Calculated properties

Task: estimate the r²SCAN+rVV10 result for the etch step *TiF2 + HF(g) → *TiF2-F + H (on 1 F) (HF splitting its H-F bond) on fluorinated anatase TiO2(101), with 5.2 terminal F and 5.2 bridging F per nm² (simulation cell of 1.16 nm²).
Answer: highest occupied level of the slab (before the step, relative to vacuum) -9.69 eV, lowest unoccupied level of the slab (before the step, relative to vacuum) -6.76 eV and change in the cell's outward dipole (at the transition state, from the surface before the step) 0.11 e Å

Q: What does RPBE//rev-vdW-DF2 give for an adlayer of tmeda on Co/Si-terminated CoSi(100) (1.17 nm² cell, tmeda: tetramethylethylenediamine) (remark: not checked against measurements)?
A: The mean adsorption energy per adsorbate (negative if bound) (0.9 per nm²) is -0.16 eV, the mean adsorption energy per adsorbate (negative if bound) (1.7 per nm²) is 0.35 eV and the mean adsorption energy per adsorbate (negative if bound) (2.6 per nm²) is 0.47 eV.

Q: What does r²SCAN on HSE06 geometries give for Al on Si's site next to interstitial O in 4H-SiC (P63mc) (4H polytype, charge 0, spin 1/2, on the quasi-cubic site of Si, about Cs symmetry, nucleus: C with 4 Si at 1.86 to 1.90 Å, 2.84 Å from the atom with the most spin, mean of 2 alike)?
A: The net spin on the atom (in its Voronoi cell) is 0.037 electrons.

Q: What does PBE0-D3(BJ)/SMD//B3LYP-D4 with no outer waters give for the displacement of 2 H2O from aqueous [Cu(C3H2O4)(H2O)3] by C3H2O4²⁻ to form [Cu(C3H2O4)2(H2O)]²⁻ (ligand, in any protonation state: malonate) (remark: the same calculation in ωB97M-V/SMD missed its lab check; the method's mean absolute error on like measurements is 8.8 log units)?
A: The log10 of the binding constant at 25 °C is 12.6.

Task: estimate the r²SCAN+rVV10//rev-vdW-DF2 result for the reaction Co(iPr-dad)2(g) + 2/3 Si3H8(g) → CoSi2(s) + 8/3 CH3CCH(g) + 2 CH3CN(g) + C2H4(g) + 2 HCN(g) + 22/3 H2(g) (iPr-dad: 1,4-diisopropyl-1,4-diazabutadiene) (remark: this method missed its lab check, putting depositions too far uphill).
Answer: electronic reaction energy 12.01 eV, reaction free energy with each gas at 1 bar (200 °C) 0.97 eV, reaction free energy with each gas at 1 bar (300 °C) -0.97 eV and reaction free energy with each gas at 1 bar (400 °C) -2.90 eV

Q: What does transition-state theory on r²SCAN+rVV10 (no better than guessing on published processes) give for the initial uptake of tricarbonyl(trimethylenemethane)ruthenium after the inhibitor pyridine (100 Pa; a full layer wherever it stays) on bare C54-TiSi2(001) versus amorphous SiO2 with 4.1 OH per nm² (precursor at 10 Pa) (remark: this method missed its lab check on sticking probabilities; first steps on ideal surfaces, not a film's selectivity; one patch of a glass that a learned potential made; the reference surface relaxed to a lower form; the slab has a lower form; this approach missed its lab check on selectivity; uptake on TiSi2(001) is rough)?
A: The log10 of the uptake rate on TiSi2(001) over that on SiO2 (150 °C) is -20.4.

Q: What does DFT (PBEsol) give for polar orthorhombic (Pca21) ZrO2 with Mg on 9.38% of the cation sites and compensating vacancies on 4.69% of the O sites (stress-free, one quasi-random Zr29Mg3O61 cell, single domain, axis 1 the long one and 3 along the polarization as counted from fluorite) (remark: not checked against measurements; a more distorted form of the stress-free polar phase is lower; functionals disagree widely)?
A: The piezoelectric constant e33 is -0.50 C/m².

Task: estimate the RPBE ΔSCF on r²SCAN+rVV10 geometries result for a surface W atom (bonded to 10 W, and to Si and Cl of the adsorbate; 0.1 Å above the adsorbate-free surface's top heavy atom; one of 2 alike) beside reacted SiH2Cl2 (split into SiH2 (on W) and 2 × Cl (on W)) on pristine tungsten (110) substrate (surface concentration Γ = 0.88 nm⁻²) (remark: its lab check passed, but had no case like this; other products may be lower).
Answer: core-level W 4f7/2 binding energy (from the Fermi level, calibrated to one measured line) 31.30 eV and core-level W 4f7/2 binding-energy shift (relative to the substrate's own line) -0.09 eV

Q: What does DD-RSH-CAM give for F on Se's site in 2H-WSe2 (P63/mmc) (remark: this method missed its lab check)?
A: The highest stable charge is 1 e and the lowest stable charge is -1 e.

Task: estimate the HSE06 hybrid DFT result for carbon-doped Hf0.5Zr0.5O2, monoclinic P21/c polymorph, 3.12% cation-site doping (no applied stress, one SQS realization with cell contents Zr16Hf15CO64) (remark: not checked against measurements).
Answer: theoretical band gap (counting any defect levels) 5.4 eV

Q: What does ωB97M-V/SMD//B3LYP-D4 give for the third transition state in the aqueous cleavage of the Si-O bond of Si(OSi(OH)3)2F-OSi(OH)3 (a cluster model of SiO2) by HF2⁻ (3 further explicit waters, etchant at 1 mol/L, associative path; at this point: Si-O breaks)?
A: The Si-O Wiberg bond order (bond to the leaving group) is 0.22, the intrinsic atomic orbital charge on the central Si is 2.02 e and the intrinsic atomic orbital charge on the leaving O is -0.87 e.

Task: estimate the ωB97M-V/SMD//B3LYP-D4 with 12 explicit outer waters result for [Fe(HCO3)(OH)(H2O)4]+ in aqueous media (octahedral, sextet, ligand bound by 1 O, protonated at O; ligand, in any protonation state: carbonate).
Answer: total intrinsic atomic orbital charge on the outer waters 0.37 e

Q: What does ωB97X-D3(BJ) give for gaseous HfOCl2⁺ (doublet, cation of: dichlorooxohafnium)?
A: The harmonic wavenumber (mode 1 of 6 in ascending order) is 86 cm-1, the harmonic wavenumber (mode 2 of 6 in ascending order) is 101 cm-1, the harmonic wavenumber (mode 3 of 6 in ascending order) is 138 cm-1, the harmonic wavenumber (mode 4 of 6 in ascending order) is 448 cm-1, the harmonic wavenumber (mode 5 of 6 in ascending order) is 454 cm-1 and the harmonic wavenumber (mode 6 of 6 in ascending order) is 697 cm-1.

Q: What does LDA on r²SCAN+rVV10 geometries give for a free-standing ZrO2 slab (parent phase: monoclinic P21/c, orientation: (110), cation layers: 12) (without adsorbed species) (remark: not checked against measurements)?
A: The surface energy (mean of both faces) is 1.6 J/m², the energy relative to the bulk monoclinic (P21/c) phase is 313.7 meV per cation and the magnitude of the difference between its faces' vacuum levels is 0.00 eV.

Q: What does PBEsol + SOC + Landauer transport give for the (20-25)[1-210] symmetric tilt GB in hcp Re (remark: the same calculation in r2SCAN missed its lab check; a lower structure may exist)?
A: The specific resistance is 1.17 fΩ m², the mean electron reflection probability is 54.0 % and the Landauer conductance per area is 0.4625 ×10¹⁵ S/m².

Q: What does RPBE on r²SCAN+rVV10 geometries give for single Na atom on suspended single-layer 1T-TiS2 with one V_S in the top face (remark: not checked against measurements)?
A: The barrier to pass through the sheet from where it lands (from above) is 3.76 eV and the barrier to pass through the sheet from where it lands (from below) is 3.73 eV.